DFT results

When a nanosheet of CuSnO₂ is calculated with GGA-PBEsol (remark: doubtful), the work function is 5.31 eV.
When a sheet of NbWS4 (+3.6% biaxial strain in its plane) is calculated with AM05, the work function is 6.04 eV.
We ran GGA-PBE on a nanosheet of TaMo₂S₅Se (remark: doubtful) and found that its work function is 5.82 eV.
We ran GGA-PBEsol on a nanosheet of VNBr (remark: doubtful) and found that its work function is 5.48 eV.
We ran DFT-LDA on a sheet of CuCoSeTe (on the lattice of FeCoSeTe) (remark: doubtful) and found that its work function is 4.75 eV.
When a nanosheet of HfZrSnSe₆ is calculated with DFT-LDA, the work function is 5.91 eV.
When a nanosheet of ordered VSe₀.₇₅S₀.₇₅Te₀.₅ is calculated with PBE+D3(BJ) (remark: doubtful), the work function is 5.23 eV.
When a nanosheet of MoNbS₄ (in the MoVS₄ lattice) is calculated with GGA-PBE, the work function is 5.95 eV.
When a nanosheet of ReMoS₂Se₂ is calculated with GGA-PBE, the work function is 4.41 eV.
When a sheet of TiSeTe (on the lattice of MoSeTe) is calculated with r²SCAN (remark: doubtful), the work function is 4.81 eV.
We ran GGA-PBEsol on a sheet of CrNbSe4 (+1.2% biaxial strain in its plane) and found that its work function is 5.15 eV.
When a nanosheet of hafnium pentatelluride (biaxial strain ε_∥ = +3%) is calculated with GGA-PBE, the work function is 4.60 eV.
We ran GGA-PBE on a sheet of HfZrNbSe6 (+0.75% biaxial strain in its plane) and found that its work function is 5.13 eV.
When a nanosheet of iron(II) iodide (biaxial strain ε_∥ = -2.4%) is calculated with PW91, the work function is 4.90 eV.
We ran GGA-PBE on a nanosheet of ordered Hf₀.₅Zr₀.₅SnSe₄ (+1.2% in-plane uniaxial strain perpendicular to the shortest lattice vector) (remark: doubtful) and found that its work function is 5.78 eV.
When a nanosheet of CoTiO₂Br₂ (+2% in-plane uniaxial strain perpendicular to the shortest lattice vector) is calculated with GGA-PBEsol (remark: doubtful), the work function is 5.74 eV.
We ran AM05 on a nanosheet of Mo₂ReS₆ and found that its work function is 4.19 eV.
When a sheet of WS2 is calculated with LAK, the work function is 6.03 eV.
We ran GGA-PBEsol on a nanosheet of HfTi₂Se₆ (+1.2% in-plane uniaxial strain perpendicular to the shortest lattice vector) and found that its work function is 5.29 eV.
We ran GGA-PBEsol on a sheet of C and found that its work function is 4.31 eV.
We ran r2SCAN+SOC on a nanosheet of VWS₂Se₂ (remark: doubtful) and found that its work function is 5.85 eV.
When a nanosheet of VSnSe₃S (biaxial strain ε_∥ = -0.8%) is calculated with GGA-PBEsol, the work function is 5.39 eV.
We ran DFT-LDA on a nanosheet of TaSnS₄ and found that its work function is 5.76 eV.
We ran GGA-PBE on a nanosheet of Nb₃S₅Se (remark: doubtful) and found that its work function is 5.80 eV.